Calculations on the (100) facet of RhCo₈ (space group No. 139) (3.7 Å film) with r2SCAN meta-GGA yield a magnetic moment per atom of 1.89 μB/atom.

Calculations on the (010) facet of V₂Se₃ (space group No. 2) (13.2 Å film) with r2SCAN meta-GGA (remark: not the ground state) yield a magnetic moment per atom of 0.80 μB/atom.

Calculations on the (100) facet of MnAu₂Ag (space group No. 119) (6.0 Å film) with HSEsol yield a magnetic moment per atom of 1.19 μB/atom.

Calculations on a (010) thin film of PtNi₂ (about 11 Å thick) with BLYP yield a magnetic moment per atom of 0.59 μB/atom.

Calculations on Gd₂TaNbO₈ (space group No. 3) with r2SCAN meta-GGA yield a magnetic moment per atom of 1.17 μB/atom.

Calculations on the (101̄0) facet of AgCuF₆ (space group No. 148) (4.5 Å film) with r2SCAN meta-GGA yield a magnetic moment per atom of 0.00 μB/atom.

Calculations on the (001) facet of MnAu₂Sn₆ (space group No. 71) (21.4 Å film) with optB88-vdW yield a magnetic moment per atom of 0.27 μB/atom.

With r2SCAN meta-GGA, we obtain for the (110) facet of MnCoO₄ (space group No. 74) (4.0 Å film) (remark: doubtful) a magnetic moment per atom of 0.33 μB/atom.

With DFT (PBEsol), we obtain for the (001) facet of FeCo₄Ni₈ (space group No. 12) (10.1 Å film) a magnetic moment per atom of 1.16 μB/atom.

Calculations on the (010) facet of dysprosium tantalate (DyTaO₄) (space group No. 13) (5.4 Å film) with HSE06 hybrid DFT (remark: not the ground state) yield a magnetic moment per atom of 0.83 μB/atom.

Calculations on Mg₃ZnV₂O₈ (space group No. 166) with BEEF-vdW yield a magnetic moment per atom of 0.14 μB/atom.

With DFT-LDA, we obtain for Ni₂Ru₂Co₄Si₃Ge (space group No. 6) a magnetic moment per atom of 0.10 μB/atom.

Calculations on a (110) film of Co2ZnSi (about 11 Å thick (on the ordered crystal's own axes), with Fe for the outermost Co) with r2SCAN meta-GGA yield a magnetic moment per atom of 0.55 μB/atom.

With r2SCAN meta-GGA, we obtain for Ni₅Ge (space group No. 65) a magnetic moment per atom of 0.32 μB/atom.

Calculations on a (110) thin film of PdNi₄ (about 8 Å thick ({210} on the underlying cubic axes), with Co for the outermost Ni) with r2SCAN meta-GGA yield a magnetic moment per atom of 0.93 μB/atom.

With GAM, we obtain for Ni₅Cu (space group No. 187) a magnetic moment per atom of 0.52 μB/atom.